First-principles data

MS2 predicts that CaDyTiNbO$_{4}$N$_{2}$ in Pc has a density of 6.15 g cm⁻³. r²SCAN+rVV10 gives Os$_{2}$TaGa in Fm$\bar{3}$m a density of 17.73 g cm⁻³, an energy relative to the most stable decomposition products of -111 meV/atom, an energy of cohesion of 7.53 eV per atom and a N(E$_{F}$) of 0.04 per eV per atom. GGA-PBEsol gives NaSc2ZrO2N2 in R-3m a density of 4.75 g cm⁻³, an energy relative to the most stable decomposition products of 20 meV/atom and a N(E$_{F}$) of 0.12 per eV per atom. r²SCAN gives CaCd$_{2}$P$_{2}$ in P$\bar{3}$m1 a density of 4.84 g cm⁻³, an energy relative to the most stable decomposition products of -102 meV/atom and an energy of cohesion of 2.92 eV per atom. Experimentally, it has a density of 4.87 g/cm³ (CaAl2Si2 type, X-ray density, X-ray diffraction). r²SCAN gives Tm$_{5}$Pb$_{2}$Ge$_{2}$ in Cmce a density of 10.10 g cm⁻³, an energy relative to the most stable decomposition products of -7 meV/atom and a N(E$_{F}$) of 0.34 per eV per atom. r²SCAN gives AcTiO$_{3}$ in Pm$\bar{3}$m a density of 8.40 g cm⁻³, an energy relative to the most stable decomposition products of 5 meV/atom, an energy of cohesion of 6.85 eV per atom and a N(E$_{F}$) of 0.35 per eV per atom. r²SCAN gives La$_{2}$Ni$_{2}$Te in R$\bar{3}$m a density of 6.92 g cm⁻³, an energy relative to the most stable decomposition products of 20 meV/atom and a N(E$_{F}$) of 0.81 per eV per atom. r²SCAN+U predicts that bismuth iron garnet in R3c has a density of 7.67 g cm⁻³ and an energy relative to the most stable decomposition products of 76 meV/atom. r²SCAN gives ordered In$_{0.5}$Ga$_{0.5}$F$_{3}$ in Fm$\bar{3}$m a density of 4.01 g cm⁻³, an energy relative to the most stable decomposition products of 27 meV/atom and an energy of cohesion of 4.11 eV per atom. r²SCAN gives Fe$_{3}$Co$_{9}$Si$_{4}$ in P6$_{3}$/mmc a density of 7.76 g cm⁻³, an energy relative to the most stable decomposition products of 211 meV/atom, an energy of cohesion of 4.87 eV per atom and a N(E$_{F}$) of 0.45 per eV per atom. r²SCAN+U predicts that Cs4KBaNi6O12 in P-1 has a density of 5.03 g cm⁻³. r²SCAN gives FePd$_{3}$ in P6$_{3}$/mmc a density of 10.82 g cm⁻³, an energy relative to the most stable decomposition products of 6 meV/atom, an energy of cohesion of 4.39 eV per atom and a N(E$_{F}$) of 0.48 per eV per atom. r²SCAN predicts that Bi$_{3}$O$_{3}$S in P$\bar{3}$1m has a density of 8.63 g cm⁻³, an energy relative to the most stable decomposition products of 172 meV/atom, an energy of cohesion of 3.50 eV per atom and a N(E$_{F}$) of 0.16 per eV per atom. r²SCAN+rVV10 gives Bi$_{2}$CdTe$_{4}$ in R$\bar{3}$m a density of 7.51 g cm⁻³, an energy relative to the most stable decomposition products of 20 meV/atom and an energy of cohesion of 2.67 eV per atom. r²SCAN gives La$_{3}$Sc$_{3}$Sb$_{5}$Te in P3m1 a density of 5.94 g cm⁻³, an energy relative to the most stable decomposition products of 38 meV/atom, an energy of cohesion of 4.60 eV per atom and a N(E$_{F}$) of 0.24 per eV per atom. r²SCAN gives Y2Tc3Ru in P63/mmc a density of 8.75 g cm⁻³, an energy of cohesion of 5.79 eV per atom and a N(E$_{F}$) of 1.023 per eV per atom. r²SCAN gives Cs$_{3}$Bi$_{2}$NbV$_{2}$O$_{12}$ in Cc a density of 5.38 g cm⁻³, an energy relative to the most stable decomposition products of 29 meV/atom and an energy of cohesion of 5.10 eV per atom. r²SCAN gives Ru$_{3}$IrSb$_{9}$Te$_{3}$ in R3 a density of 8.07 g cm⁻³, an energy relative to the most stable decomposition products of 3 meV/atom and an energy of cohesion of 3.82 eV per atom. r²SCAN+rVV10 predicts that Tl$_{2}$In$_{10}$Sn$_{3}$Te$_{19}$ in C2 has a density of 5.89 g cm⁻³, an energy relative to the most stable decomposition products of 28 meV/atom and an energy of cohesion of 3.00 eV per atom. r²SCAN+rVV10 predicts that SbAsSe$_{3}$ in P3m1 has a density of 5.66 g cm⁻³, an energy relative to the most stable decomposition products of 44 meV/atom and an energy of cohesion of 2.96 eV per atom. r²SCAN predicts that PtZn4 in I4/m has a density of 10.85 g cm⁻³, an energy relative to the most stable decomposition products of 24 meV/atom, an energy of cohesion of 2.64 eV per atom and a N(E$_{F}$) of 0.21 per eV per atom. r²SCAN predicts that CsLaSiO$_{4}$ in P2$_{1}$2$_{1}$2$_{1}$ has a density of 5.34 g cm⁻³, an energy relative to the most stable decomposition products of 61 meV/atom and an energy of cohesion of 6.03 eV per atom. r²SCAN gives Y$_{5}$Cu$_{2}$Bi in I4/mcm a density of 6.26 g cm⁻³, an energy relative to the most stable decomposition products of 2 meV/atom, an energy of cohesion of 4.25 eV per atom and a N(E$_{F}$) of 0.95 per eV per atom. r²SCAN gives ZrTi4C5 in I4/m a density of 5.29 g cm⁻³, an energy relative to the most stable decomposition products of 58 meV/atom, an energy of cohesion of 7.18 eV per atom and a N(E$_{F}$) of 0.13 per eV per atom.